Computed values

PBEsol run on Pb2Cd3SnTe6 (lead cadmium tin telluride) (space group P3m1, trigonal) finished: ΔHf = -0.3 eV per atom
SevenNet-l3i5 (machine-learned potential) run on Ba2UCoS6 (barium uranium cobalt sulfide) (space group Fm-3m, cubic) finished: ΔHf = -1.4 eV per atom
MACE-MPA-0 (machine-learned potential) run on CoFe3 (space group R-3m) finished: ΔHf = 0.0 eV per atom
SevenNet-0 (machine-learned potential) run on Ba-Ca-Ga compound BaCa2Ga4 (space group Immm, orthorhombic) finished: ΔHf = -0.5 eV per atom
r2SCAN run on ordered Sn0.875Si0.125 (space group Cm, monoclinic) finished: ΔHf = 0.1 eV per atom
MACE-MPA-0 (machine-learned potential) run on Pt-Cu-Al compound Pt2CuAl (space group P2/m, monoclinic) finished: ΔHf = -0.5 eV per atom
PET-OMAD-S (machine-learned potential) run on Pb3Mg2Sn3S8 (space group Cm) finished: ΔHf = -0.7 eV per atom
MACE-MPA-0 (machine-learned potential) run on HgSnN2 (mercury tin nitride) (space group I-42d, tetragonal) finished: ΔHf = 0.6 eV per atom
HSE06 run on Cs2RbRuF6 (cesium rubidium ruthenium fluoride) (space group I4/m, tetragonal) (remark: doubtful: it includes the strain energy of another functional's geometry) finished: ΔHf = -2.6 eV per atom
r2SCAN-L run on InAl5P2As4 (space group Cm, monoclinic) finished: ΔHf = -0.6 eV per atom
LAK run on ordered Zr0.5Hf0.5SeTe (space group P2/m, monoclinic) (remark: doubtful: it includes the strain energy of another functional's geometry) finished: ΔHf = -1.2 eV per atom
MS0 run on Y-Zn-Al compound Y3Zn4Al2 (space group C2/m, monoclinic) (remark: doubtful: it includes the strain energy of another functional's geometry) finished: ΔHf = -0.5 eV per atom